Calculated properties

2H-MoS2 (space group P63/mmc) with Ru replacing 4.17% of the Mo atoms (7.7×10²⁰ cm⁻³), bulk, supercell with neutral dopants, fixed undoped r2SCAN+rVV10 lattice, Wyckoff site symmetry mm2, spin-orbit coupling omitted by LAK on r2SCAN+rVV10 geometries (remark: not checked against measurements; another form is close in energy, and other methods may prefer it; the valence band edge is ill-defined) => theoretical mean energy of the lowest impurity band in the gap (above the valence band edge) 0.22 eV, theoretical bottom of the lowest impurity band in the gap (above the valence band edge) 0.14 eV, theoretical top of the lowest impurity band in the gap (above the valence band edge) 0.28 eV, filling of the lowest impurity band in the gap 100 %, share on Ru of the lowest impurity band in the gap 21 %, share on Ru's neighbors of the lowest impurity band in the gap 12 %